DFT results

Crystal & Symmetry & Case & Method & Minimum Bi–Al interatomic distance in charge state +1 [Å] & Displacement of Bi from the lattice site in charge state +1 [Å] & Minimum Bi–Al interatomic distance in charge state 0 [Å] & Displacement of Bi from the lattice site in charge state 0 [Å] \\
\hline
tetragonal ordered In₀.₅Al₀.₅P & P-4m2 & phosphorus-site bismuth & r2SCAN meta-GGA & 2.67 & 0.10 & 2.65 & 0.03 \\